Calculated properties

Q: What does LAK on r2SCAN geometries give for an O vacancy with one H 2.6 Å away (charge 0; as H on metal; the missing O was bonded to 4 In; the metals nearest to the vacant site are In at 2.1 Å, In at 2.2 Å, In at 2.6 Å, In at 2.7 Å and Ga at 3.6 Å) in amorphous InGaZnO₄ with a low mass density of 5.53 g cm⁻³ (remark: not checked against measurements; a learned potential made the glass; this form is never the stable one in HSE06)?
A: The In, Ga and H hyperfine-induced ESR width (SD of the full spectrum about its centre) is 281.5 mT, the standard deviation of the complete electron paramagnetic resonance line shape from hyperfine coupling to all indium, gallium and hydrogen nuclei but the single largest contributor is 66.0 mT and the spin participation ratio (as a fraction of a cell of about 170 atoms) is 0.043.

Task: estimate the HSE06 on r2SCAN geometries result for an O vacancy holding one H (charge 0; with one electron trapped on metals) in amorphous In-Ga oxide (In:Ga = 3:1) (remark: not checked against measurements; a learned potential made the glass; such forms are almost never the stable ones; some sites may ionize in a larger cell).
Answer: standard deviation of the full EPR spectrum due to In, Ga and H hyperfine coupling, averaged over 6 sites 349.1 mT, narrowest overall EPR linewidth (standard deviation) from In, Ga and H hyperfine interactions across 6 sites 72.8 mT, second-moment width √M_2 of the whole EPR spectrum from In, Ga and H hyperfine couplings (highest of 6 sites) 718.5 mT and site-to-site scatter (1σ, 6 sites) in the standard deviation of the entire EPR pattern arising from In, Ga and H hyperfine interactions 244.9 mT

Q: What does HSE06 on r2SCAN geometries give for an O vacancy with one H 3.6 Å away (charge 0; as H on metal; the missing O was bonded to 3 In; the metals nearest to the vacant site are In at 2.0 Å, In at 2.0 Å, In at 2.7 Å, In at 3.4 Å and In at 3.5 Å) in amorphous In-Zn-O with In:Zn = 2:1 (remark: not checked against measurements; a learned potential made the glass; it may ionize in a larger cell; this form is never the stable one in HSE06)?
A: The In, Ga and H hyperfine-induced ESR width (SD of the full spectrum about its centre) is 278.6 mT, the standard deviation of the complete electron paramagnetic resonance line shape from hyperfine coupling to all indium, gallium and hydrogen nuclei but the single largest contributor is 77.8 mT and the spin participation ratio (as a fraction of a cell of about 170 atoms) is 0.046.

Q: What does LAK on r2SCAN geometries give for an O vacancy holding one H (charge 0; as H on metal; the missing O was bonded to 1 In and 3 Zn; nearest metals Zn at 1.7 Å, Zn at 2.0 Å, Zn at 2.2 Å, In at 2.7 Å and Zn at 3.2 Å) in amorphous In-Zn oxide (In:Zn = 1:5) (remark: not checked against measurements; a learned potential made the glass)?
A: The In, Ga and H hyperfine-induced ESR width (SD of the full spectrum about its centre) is 5.1 mT, the standard deviation of the complete electron paramagnetic resonance line shape from hyperfine coupling to all indium, gallium and hydrogen nuclei but the single largest contributor is 2.2 mT and the spin participation ratio (as a fraction of a cell of about 150 atoms) is 0.062.

Q: What does r²SCAN give for an O vacancy holding one H (charge 0; with one electron trapped on metals) in amorphous In-Ga-Zn oxide (In:Ga:Zn = 4:1:1) (remark: not checked against measurements; a learned potential made the glass; such forms are almost never the stable ones; most sites may ionize in a larger cell; some sites aren't minima in HSE06; some sites ionize in HSE06; some sites have a separate and much higher structure than the next lower charge's)?
A: The standard deviation of the full EPR spectrum due to In, Ga and H hyperfine coupling, averaged over 10 sites is 214.7 mT, the narrowest overall EPR linewidth (standard deviation) from In, Ga and H hyperfine interactions across 10 sites is 81.3 mT, the second-moment width √M_2 of the whole EPR spectrum from In, Ga and H hyperfine couplings (highest of 10 sites) is 473.9 mT and the site-to-site scatter (1σ, 10 sites) in the standard deviation of the entire EPR pattern arising from In, Ga and H hyperfine interactions is 128.4 mT.

Q: What does HSE06 on r2SCAN geometries give for an O vacancy (charge +1) in non-crystalline In–Ga–Zn oxide with [In]:[Ga]:[Zn] = 5:1:6 (remark: not checked against measurements; a learned potential made the glass; such forms are almost never the stable ones; most sites may ionize in a larger cell; some sites aren't minima in HSE06; some sites have a separate and much higher structure than the next lower charge's)?
A: The standard deviation of the full EPR spectrum due to In, Ga and H hyperfine coupling, averaged over 20 sites is 199.8 mT, the narrowest overall EPR linewidth (standard deviation) from In, Ga and H hyperfine interactions across 20 sites is 16.1 mT, the second-moment width √M_2 of the whole EPR spectrum from In, Ga and H hyperfine couplings (highest of 20 sites) is 489.1 mT and the site-to-site scatter (1σ, 20 sites) in the standard deviation of the entire EPR pattern arising from In, Ga and H hyperfine interactions is 143.6 mT.